Computed values

Ge2SeSnTe2(11-20) surface (P3m1), film thickness 8.5 Å
functional: DFT-LDA
VBM depth below vacuum: 4.9 eV